Simulation summary

According to DFT-r2SCAN, an ideal fcc Cu crystal (strained along the (22-1) normal at 0 K, transverse cell clamped, shear-free, in the smallest cell so no slip can occur) has a mean lateral stress (at the highest normal stress, tension positive) of 12.2 GPa.